Pd4AuIn (C2/m) was studied in DFT (LDA), where its average DOS within approximately ±0.2 eV of the Fermi level equals 0.499 states/eV per atom.
The (110) surface plane of LaY4Au5 (P4/mmm) (5.0-Å-thick slab) was studied in DFT-PBEsol, where its γ_surf equals 1.0 J/m^2.
Within MS-PBEl, Ti3FeCoZn (I4/mmm) (remark: doubtful: it includes the strain energy of another functional's geometry) is found to have an excess enthalpy over a mechanical mixture of P4/mmm Ti3Fe2Zn and P4/mmm Ti3Co2Zn of -49.02 meV/atom.
The point defect Co_Al (6-fold site) in Nb6Al7 (R-3m) (site fraction 1/28) was studied in DFT-r2SCAN, where its lattice parameter a equals 5.163 Å, its c-axis lattice parameter equals 27.26 Å, its mean dopant–neighbour distance over the 6 closest atoms equals 2.441 Å and its change in cell volume per atom equals -0.781 %.